Relaxed structures from a DFT study of the etch step *RuO2 + *O → RuO3(g) (the Ru is an adatom, and takes O from the terrace) on Ru(10-10) with 1.1 O per nm² on its terrace

They can include metastable forms and reference structures, such as a clean host or a free molecule. Learned potentials proposed many of the starting structures, and made any amorphous part.

A slab (O3Ru65), relaxed in r2SCAN+rVV10 with the first 32 atoms held:
68
Lattice="10.788 0 0 -5.394 8.5036 0 0 0 22.5" pbc="T T F"
Ru 0 1.063 6
Ru 2.697 1.063 6
Ru 5.394 1.063 6
Ru 8.091 1.063 6
Ru -2.697 5.315 6
Ru 0 5.315 6
Ru 2.697 5.315 6
Ru 5.394 5.315 6
Ru -1.349 3.189 6.779
Ru 1.349 3.189 6.779
Ru 4.046 3.189 6.779
Ru 6.743 3.189 6.779
Ru -4.045 7.441 6.779
Ru -1.348 7.441 6.779
Ru 1.349 7.441 6.779
Ru 4.046 7.441 6.779
Ru 1.349 1.063 8.336
Ru 4.045 1.063 8.336
Ru 6.743 1.063 8.336
Ru 9.44 1.063 8.336
Ru -1.349 5.315 8.336
Ru 1.349 5.315 8.336
Ru 4.046 5.315 8.336
Ru 6.743 5.315 8.336
Ru 0 3.189 9.114
Ru 2.697 3.189 9.114
Ru 5.394 3.189 9.114
Ru 8.091 3.189 9.114
Ru -2.697 7.441 9.114
Ru 0 7.441 9.114
Ru 2.697 7.441 9.114
Ru 5.394 7.441 9.114
Ru -0.001 1.066 10.697
Ru 2.701 1.063 10.707
Ru 5.39 1.061 10.702
Ru 8.092 1.063 10.695
Ru -2.715 5.325 10.664
Ru -0.001 5.311 10.678
Ru 2.724 5.31 10.684
Ru 5.389 5.321 10.724
Ru -1.369 3.198 11.436
Ru 1.367 7.434 11.436
Ru 1.357 3.18 11.464
Ru 4.038 3.214 11.492
Ru 6.742 3.176 11.469
Ru -4.037 7.437 11.466
Ru -1.352 7.448 11.455
Ru 4.045 7.46 11.453
Ru 1.38 1.016 13.016
Ru 6.719 1.042 13.013
Ru 4.027 1.112 13.006
Ru 9.461 1.095 13.005
Ru -1.352 5.289 12.969
Ru 1.324 5.323 12.957
Ru 4.037 5.324 13.035
Ru 6.791 5.3 13.001
Ru 5.409 3.197 13.691
Ru 8.078 3.17 13.691
Ru -0.009 3.188 13.76
Ru 2.649 3.214 13.826
Ru -2.707 7.404 13.834
Ru 0.042 7.436 13.754
Ru 5.5 7.442 13.754
Ru 2.618 7.456 13.75
O 4.049 6.499 14.725
Ru -0.004 5.311 15.11
O -1.218 6.934 15.219
O 1.187 3.697 15.271

A slab (O3Ru65), relaxed in r2SCAN+rVV10 with the first 32 atoms held:
68
Lattice="10.788 0 0 -5.394 8.5036 0 0 0 22.5" pbc="T T F"
Ru 0 1.063 6
Ru 2.697 1.063 6
Ru 5.394 1.063 6
Ru 8.091 1.063 6
Ru -2.697 5.315 6
Ru 0 5.315 6
Ru 2.697 5.315 6
Ru 5.394 5.315 6
Ru -1.349 3.189 6.779
Ru 1.349 3.189 6.779
Ru 4.046 3.189 6.779
Ru 6.743 3.189 6.779
Ru -4.045 7.441 6.779
Ru -1.348 7.441 6.779
Ru 1.349 7.441 6.779
Ru 4.046 7.441 6.779
Ru 1.349 1.063 8.336
Ru 4.045 1.063 8.336
Ru 6.743 1.063 8.336
Ru 9.44 1.063 8.336
Ru -1.349 5.315 8.336
Ru 1.349 5.315 8.336
Ru 4.046 5.315 8.336
Ru 6.743 5.315 8.336
Ru 0 3.189 9.114
Ru 2.697 3.189 9.114
Ru 5.394 3.189 9.114
Ru 8.091 3.189 9.114
Ru -2.697 7.441 9.114
Ru 0 7.441 9.114
Ru 2.697 7.441 9.114
Ru 5.394 7.441 9.114
Ru 0.001 1.066 10.697
Ru 2.701 1.062 10.698
Ru 5.399 1.057 10.707
Ru 8.09 1.068 10.707
Ru -2.718 5.333 10.683
Ru 0.005 5.316 10.679
Ru 2.715 5.303 10.665
Ru 5.397 5.315 10.724
Ru -1.37 3.202 11.442
Ru -4.037 7.444 11.446
Ru 1.372 7.434 11.434
Ru 1.353 3.182 11.46
Ru 4.043 3.185 11.457
Ru 6.744 3.201 11.497
Ru -1.349 7.445 11.482
Ru 4.045 7.446 11.472
Ru 1.367 1.029 12.991
Ru 6.723 1.04 13.012
Ru 4.027 1.107 13.018
Ru 9.45 1.087 13.01
Ru -1.335 5.277 12.985
Ru 1.358 5.347 12.967
Ru 4 5.279 13
Ru 6.756 5.343 13.041
Ru 5.369 3.196 13.691
Ru 8.08 3.18 13.703
Ru 2.756 7.442 13.688
Ru 5.33 7.465 13.742
Ru -0.009 3.19 13.758
Ru 2.656 3.202 13.829
Ru -0.013 7.424 13.758
Ru -2.573 7.429 13.853
O 6.692 6.452 14.742
Ru 0.051 5.306 15.123
O 1.22 3.669 15.261
O -1.069 6.937 15.346

A slab (O3Ru65, net moment 0.9 μB), relaxed in r2SCAN+rVV10 with the first 32 atoms held:
68
Lattice="10.788 0 0 -5.394 8.5036 0 0 0 22.5" pbc="T T F"
Ru 0 1.063 6
Ru 2.697 1.063 6
Ru 5.394 1.063 6
Ru 8.091 1.063 6
Ru -2.697 5.315 6
Ru 0 5.315 6
Ru 2.697 5.315 6
Ru 5.394 5.315 6
Ru -1.349 3.189 6.779
Ru 1.349 3.189 6.779
Ru 4.046 3.189 6.779
Ru 6.743 3.189 6.779
Ru -4.045 7.441 6.779
Ru -1.348 7.441 6.779
Ru 1.349 7.441 6.779
Ru 4.046 7.441 6.779
Ru 1.349 1.063 8.336
Ru 4.045 1.063 8.336
Ru 6.743 1.063 8.336
Ru 9.44 1.063 8.336
Ru -1.349 5.315 8.336
Ru 1.349 5.315 8.336
Ru 4.046 5.315 8.336
Ru 6.743 5.315 8.336
Ru 0 3.189 9.114
Ru 2.697 3.189 9.114
Ru 5.394 3.189 9.114
Ru 8.091 3.189 9.114
Ru -2.697 7.441 9.114
Ru 0 7.441 9.114
Ru 2.697 7.441 9.114
Ru 5.394 7.441 9.114
Ru 0.002 1.065 10.697
Ru 2.7 1.063 10.697
Ru 5.397 1.057 10.705
Ru 8.089 1.069 10.704
Ru -2.718 5.332 10.681
Ru 0.002 5.315 10.677
Ru 2.716 5.302 10.664
Ru 5.397 5.316 10.721
Ru -1.369 3.2 11.441
Ru -4.037 7.444 11.446
Ru 1.371 7.434 11.432
Ru 1.352 3.183 11.46
Ru 4.042 3.185 11.456
Ru 6.744 3.2 11.497
Ru -1.35 7.445 11.482
Ru 4.043 7.446 11.471
Ru 1.369 1.028 12.992
Ru 6.722 1.036 13.007
Ru 4.022 1.104 13.015
Ru 9.452 1.083 13.006
Ru -1.333 5.277 12.98
Ru 1.356 5.346 12.965
Ru 3.999 5.282 12.993
Ru 6.756 5.341 13.036
Ru 5.369 3.19 13.696
Ru 8.08 3.177 13.71
Ru 2.75 7.445 13.693
Ru 5.338 7.459 13.741
Ru -0.004 3.188 13.754
Ru 2.653 3.213 13.83
Ru -0.016 7.427 13.756
Ru -2.58 7.423 13.853
O 6.692 6.439 14.746
Ru 0.05 5.305 15.122
O 1.211 3.664 15.269
O -1.071 6.936 15.342

A slab (O3Ru65), relaxed in r2SCAN+rVV10 with the first 32 atoms held:
68
Lattice="10.788 0 0 -5.394 8.5036 0 0 0 22.5" pbc="T T F"
Ru 0 1.063 6
Ru 2.697 1.063 6
Ru 5.394 1.063 6
Ru 8.091 1.063 6
Ru -2.697 5.315 6
Ru 0 5.315 6
Ru 2.697 5.315 6
Ru 5.394 5.315 6
Ru -1.349 3.189 6.779
Ru 1.349 3.189 6.779
Ru 4.046 3.189 6.779
Ru 6.743 3.189 6.779
Ru -4.045 7.441 6.779
Ru -1.348 7.441 6.779
Ru 1.349 7.441 6.779
Ru 4.046 7.441 6.779
Ru 1.349 1.063 8.336
Ru 4.045 1.063 8.336
Ru 6.743 1.063 8.336
Ru 9.44 1.063 8.336
Ru -1.349 5.315 8.336
Ru 1.349 5.315 8.336
Ru 4.046 5.315 8.336
Ru 6.743 5.315 8.336
Ru 0 3.189 9.114
Ru 2.697 3.189 9.114
Ru 5.394 3.189 9.114
Ru 8.091 3.189 9.114
Ru -2.697 7.441 9.114
Ru 0 7.441 9.114
Ru 2.697 7.441 9.114
Ru 5.394 7.441 9.114
Ru 0.001 1.06 10.691
Ru 2.698 1.069 10.705
Ru 5.393 1.064 10.709
Ru 8.088 1.058 10.694
Ru -2.697 5.31 10.724
Ru -0.024 5.322 10.681
Ru 2.69 5.316 10.68
Ru 5.417 5.302 10.669
Ru 1.326 3.198 11.438
Ru 4.064 7.427 11.432
Ru -1.347 3.172 11.457
Ru 4.049 3.184 11.472
Ru 6.737 3.194 11.471
Ru -1.342 7.419 11.489
Ru -4.045 7.456 11.478
Ru 1.338 7.455 11.474
Ru 4.067 1.01 13.012
Ru 9.422 1.024 12.995
Ru 1.374 1.099 13.009
Ru 6.709 1.124 13.007
Ru -1.341 5.32 13.034
Ru 1.37 5.293 12.963
Ru 4.05 5.348 12.972
Ru 6.696 5.319 13.004
Ru -0.035 3.159 13.732
Ru 8.118 3.161 13.731
Ru -2.716 7.437 13.695
Ru 5.409 7.459 13.693
Ru 2.702 3.197 13.758
Ru 5.333 3.22 13.82
Ru 0.047 7.419 13.829
Ru 2.703 7.446 13.756
O -1.347 4.263 14.771
Ru 2.695 5.323 15.114
O 3.882 3.706 15.279
O 1.504 6.937 15.265

A slab (O3Ru65, net moment 1.2 μB), relaxed in r2SCAN+rVV10 with the first 32 atoms held:
68
Lattice="10.788 0 0 -5.394 8.5036 0 0 0 22.5" pbc="T T F"
Ru 0 1.063 6
Ru 2.697 1.063 6
Ru 5.394 1.063 6
Ru 8.091 1.063 6
Ru -2.697 5.315 6
Ru 0 5.315 6
Ru 2.697 5.315 6
Ru 5.394 5.315 6
Ru -1.349 3.189 6.779
Ru 1.349 3.189 6.779
Ru 4.046 3.189 6.779
Ru 6.743 3.189 6.779
Ru -4.045 7.441 6.779
Ru -1.348 7.441 6.779
Ru 1.349 7.441 6.779
Ru 4.046 7.441 6.779
Ru 1.349 1.063 8.336
Ru 4.045 1.063 8.336
Ru 6.743 1.063 8.336
Ru 9.44 1.063 8.336
Ru -1.349 5.315 8.336
Ru 1.349 5.315 8.336
Ru 4.046 5.315 8.336
Ru 6.743 5.315 8.336
Ru 0 3.189 9.114
Ru 2.697 3.189 9.114
Ru 5.394 3.189 9.114
Ru 8.091 3.189 9.114
Ru -2.697 7.441 9.114
Ru 0 7.441 9.114
Ru 2.697 7.441 9.114
Ru 5.394 7.441 9.114
Ru 0.001 1.061 10.691
Ru 2.699 1.067 10.704
Ru 5.392 1.064 10.707
Ru 8.088 1.059 10.694
Ru -2.697 5.31 10.721
Ru -0.024 5.321 10.681
Ru 2.691 5.317 10.679
Ru 5.416 5.303 10.668
Ru 1.327 3.198 11.438
Ru 4.063 7.429 11.433
Ru -1.347 3.172 11.456
Ru 4.048 3.185 11.469
Ru 6.736 3.194 11.466
Ru -1.341 7.42 11.489
Ru -4.046 7.456 11.478
Ru 1.34 7.454 11.472
Ru 4.071 1.019 13.008
Ru 9.422 1.03 12.994
Ru 1.369 1.098 13.005
Ru 6.709 1.119 13.006
Ru -1.34 5.317 13.03
Ru 1.372 5.294 12.961
Ru 4.049 5.348 12.969
Ru 6.697 5.318 12.996
Ru -0.027 3.163 13.735
Ru 8.103 3.17 13.734
Ru -2.711 7.442 13.699
Ru 5.408 7.456 13.697
Ru 2.694 3.193 13.759
Ru 5.345 3.231 13.827
Ru 0.048 7.414 13.832
Ru 2.705 7.446 13.756
O -1.349 4.259 14.769
Ru 2.699 5.323 15.114
O 3.876 3.7 15.278
O 1.517 6.941 15.271

A slab (O3Ru65, net moment 1.2 μB), relaxed in r2SCAN+rVV10 with the first 32 atoms held:
68
Lattice="10.788 0 0 -5.394 8.5036 0 0 0 22.5" pbc="T T F"
Ru 0 1.063 6
Ru 2.697 1.063 6
Ru 5.394 1.063 6
Ru 8.091 1.063 6
Ru -2.697 5.315 6
Ru 0 5.315 6
Ru 2.697 5.315 6
Ru 5.394 5.315 6
Ru -1.349 3.189 6.779
Ru 1.349 3.189 6.779
Ru 4.046 3.189 6.779
Ru 6.743 3.189 6.779
Ru -4.045 7.441 6.779
Ru -1.348 7.441 6.779
Ru 1.349 7.441 6.779
Ru 4.046 7.441 6.779
Ru 1.349 1.063 8.336
Ru 4.045 1.063 8.336
Ru 6.743 1.063 8.336
Ru 9.44 1.063 8.336
Ru -1.349 5.315 8.336
Ru 1.349 5.315 8.336
Ru 4.046 5.315 8.336
Ru 6.743 5.315 8.336
Ru 0 3.189 9.114
Ru 2.697 3.189 9.114
Ru 5.394 3.189 9.114
Ru 8.091 3.189 9.114
Ru -2.697 7.441 9.114
Ru 0 7.441 9.114
Ru 2.697 7.441 9.114
Ru 5.394 7.441 9.114
Ru 0.001 1.065 10.697
Ru 2.7 1.064 10.706
Ru 5.39 1.062 10.702
Ru 8.091 1.063 10.694
Ru -2.716 5.326 10.664
Ru 0 5.311 10.676
Ru 2.722 5.309 10.683
Ru 5.389 5.321 10.721
Ru -1.367 3.196 11.434
Ru 1.365 7.435 11.437
Ru 1.355 3.181 11.464
Ru 4.037 3.213 11.492
Ru 6.742 3.177 11.47
Ru -4.037 7.437 11.463
Ru -1.351 7.446 11.456
Ru 4.044 7.459 11.452
Ru 1.382 1.017 13.015
Ru 6.723 1.04 13.009
Ru 4.024 1.104 13.004
Ru 9.46 1.093 13.003
Ru -1.352 5.288 12.967
Ru 1.321 5.326 12.957
Ru 4.037 5.323 13.033
Ru 6.789 5.304 12.994
Ru 5.404 3.192 13.696
Ru 8.08 3.173 13.697
Ru 2.63 7.456 13.749
Ru -0.011 3.185 13.759
Ru 2.65 3.22 13.831
Ru -2.698 7.396 13.835
Ru 0.039 7.439 13.755
Ru 5.487 7.441 13.754
O 4.048 6.482 14.732
Ru -0.006 5.311 15.11
O -1.203 6.94 15.233
O 1.177 3.692 15.274

A slab (O3Ru65, net moment 0.2 μB), relaxed in r2SCAN+rVV10 with the first 32 atoms held:
68
Lattice="10.788 0 0 -5.394 8.5036 0 0 0 22.5" pbc="T T F"
Ru 0 1.063 6
Ru 2.697 1.063 6
Ru 5.394 1.063 6
Ru 8.091 1.063 6
Ru -2.697 5.315 6
Ru 0 5.315 6
Ru 2.697 5.315 6
Ru 5.394 5.315 6
Ru -1.349 3.189 6.779
Ru 1.349 3.189 6.779
Ru 4.046 3.189 6.779
Ru 6.743 3.189 6.779
Ru -4.045 7.441 6.779
Ru -1.348 7.441 6.779
Ru 1.349 7.441 6.779
Ru 4.046 7.441 6.779
Ru 1.349 1.063 8.336
Ru 4.045 1.063 8.336
Ru 6.743 1.063 8.336
Ru 9.44 1.063 8.336
Ru -1.349 5.315 8.336
Ru 1.349 5.315 8.336
Ru 4.046 5.315 8.336
Ru 6.743 5.315 8.336
Ru 0 3.189 9.114
Ru 2.697 3.189 9.114
Ru 5.394 3.189 9.114
Ru 8.091 3.189 9.114
Ru -2.697 7.441 9.114
Ru 0 7.441 9.114
Ru 2.697 7.441 9.114
Ru 5.394 7.441 9.114
Ru -0.003 1.065 10.703
Ru 2.698 1.068 10.702
Ru 5.394 1.066 10.701
Ru 8.094 1.061 10.708
Ru -2.692 5.314 10.703
Ru -0.019 5.308 10.672
Ru 2.697 5.31 10.683
Ru 5.416 5.318 10.668
Ru 4.07 3.188 11.442
Ru -1.343 3.194 11.461
Ru 1.331 3.187 11.461
Ru 6.744 3.186 11.456
Ru -4.054 7.439 11.467
Ru -1.346 7.439 11.477
Ru 1.329 7.44 11.451
Ru 4.055 7.452 11.469
Ru 4.033 5.304 12.927
Ru 1.327 1.033 13.005
Ru 4.048 1.055 12.993
Ru 6.745 1.067 13.017
Ru 9.466 1.123 13.007
Ru -1.337 5.296 13.012
Ru 1.353 5.341 12.971
Ru 6.735 5.309 13.002
Ru 8.077 3.193 13.702
Ru -2.71 7.436 13.685
Ru -0.008 7.447 13.703
Ru 0.051 3.238 13.822
Ru 2.691 3.166 13.796
Ru 5.405 3.247 13.825
Ru 2.671 7.436 13.774
Ru 5.373 7.396 13.815
Ru 2.76 5.287 15.115
O 4.129 3.611 15.23
O 3.959 6.904 15.229
O 1.402 3.733 15.259

A slab (O3Ru65, net moment 0.2 μB), relaxed in r2SCAN+rVV10 with the first 32 atoms held:
68
Lattice="10.788 0 0 -5.394 8.5036 0 0 0 22.5" pbc="T T F"
Ru 0 1.063 6
Ru 2.697 1.063 6
Ru 5.394 1.063 6
Ru 8.091 1.063 6
Ru -2.697 5.315 6
Ru 0 5.315 6
Ru 2.697 5.315 6
Ru 5.394 5.315 6
Ru -1.349 3.189 6.779
Ru 1.349 3.189 6.779
Ru 4.046 3.189 6.779
Ru 6.743 3.189 6.779
Ru -4.045 7.441 6.779
Ru -1.348 7.441 6.779
Ru 1.349 7.441 6.779
Ru 4.046 7.441 6.779
Ru 1.349 1.063 8.336
Ru 4.045 1.063 8.336
Ru 6.743 1.063 8.336
Ru 9.44 1.063 8.336
Ru -1.349 5.315 8.336
Ru 1.349 5.315 8.336
Ru 4.046 5.315 8.336
Ru 6.743 5.315 8.336
Ru 0 3.189 9.114
Ru 2.697 3.189 9.114
Ru 5.394 3.189 9.114
Ru 8.091 3.189 9.114
Ru -2.697 7.441 9.114
Ru 0 7.441 9.114
Ru 2.697 7.441 9.114
Ru 5.394 7.441 9.114
Ru 0.001 1.068 10.702
Ru 2.697 1.066 10.701
Ru 5.398 1.061 10.707
Ru 8.089 1.065 10.703
Ru -2.716 5.308 10.672
Ru 0 5.311 10.683
Ru 2.719 5.318 10.668
Ru 5.399 5.314 10.703
Ru 1.373 3.188 11.441
Ru -1.366 3.187 11.462
Ru 4.048 3.185 11.456
Ru 6.748 3.194 11.461
Ru -4.043 7.438 11.477
Ru -1.368 7.44 11.45
Ru 4.037 7.438 11.467
Ru 1.359 7.452 11.47
Ru 1.336 5.303 12.927
Ru 9.418 1.032 13.006
Ru 1.351 1.055 12.993
Ru 4.048 1.067 13.017
Ru 6.769 1.123 13.007
Ru -1.344 5.34 12.971
Ru 4.038 5.309 13.002
Ru 6.755 5.294 13.012
Ru 5.378 3.193 13.701
Ru -2.705 7.446 13.703
Ru 5.381 7.435 13.685
Ru -0.008 3.166 13.797
Ru 2.71 3.246 13.826
Ru 8.145 3.237 13.822
Ru -0.026 7.435 13.773
Ru 2.677 7.396 13.816
Ru 0.062 5.288 15.115
O 1.432 3.607 15.227
O 1.261 6.906 15.228
O -1.294 3.734 15.261

A slab (O3Ru65, net moment 0.2 μB), relaxed in r2SCAN+rVV10 with the first 32 atoms held:
68
Lattice="10.788 0 0 -5.394 8.5036 0 0 0 22.5" pbc="T T F"
Ru 0 1.063 6
Ru 2.697 1.063 6
Ru 5.394 1.063 6
Ru 8.091 1.063 6
Ru -2.697 5.315 6
Ru 0 5.315 6
Ru 2.697 5.315 6
Ru 5.394 5.315 6
Ru -1.349 3.189 6.779
Ru 1.349 3.189 6.779
Ru 4.046 3.189 6.779
Ru 6.743 3.189 6.779
Ru -4.045 7.441 6.779
Ru -1.348 7.441 6.779
Ru 1.349 7.441 6.779
Ru 4.046 7.441 6.779
Ru 1.349 1.063 8.336
Ru 4.045 1.063 8.336
Ru 6.743 1.063 8.336
Ru 9.44 1.063 8.336
Ru -1.349 5.315 8.336
Ru 1.349 5.315 8.336
Ru 4.046 5.315 8.336
Ru 6.743 5.315 8.336
Ru 0 3.189 9.114
Ru 2.697 3.189 9.114
Ru 5.394 3.189 9.114
Ru 8.091 3.189 9.114
Ru -2.697 7.441 9.114
Ru 0 7.441 9.114
Ru 2.697 7.441 9.114
Ru 5.394 7.441 9.114
Ru 0 1.06 10.701
Ru 2.7 1.065 10.707
Ru 5.392 1.061 10.703
Ru 8.092 1.058 10.702
Ru -2.693 5.316 10.703
Ru -0.019 5.322 10.672
Ru 2.697 5.319 10.683
Ru 5.415 5.311 10.668
Ru 4.07 7.441 11.441
Ru -1.346 3.191 11.477
Ru 1.329 3.189 11.45
Ru 4.055 3.177 11.47
Ru 6.734 3.191 11.467
Ru -4.044 7.444 11.456
Ru -1.344 7.435 11.461
Ru 1.331 7.442 11.461
Ru 4.033 5.326 12.928
Ru 4.072 1.003 13.007
Ru 1.351 1.059 13.017
Ru 6.721 1.093 13.005
Ru 9.442 1.071 12.993
Ru -1.336 5.335 13.012
Ru 1.353 5.289 12.971
Ru 6.735 5.32 13.002
Ru -0.009 3.183 13.704
Ru 8.078 3.194 13.685
Ru -2.712 7.437 13.702
Ru 2.671 3.194 13.773
Ru 5.373 3.233 13.815
Ru 0.053 7.392 13.823
Ru 5.406 7.384 13.825
Ru 2.69 7.463 13.797
Ru 2.76 5.342 15.115
O 3.958 3.724 15.229
O 4.128 7.022 15.228
O 1.402 6.896 15.26
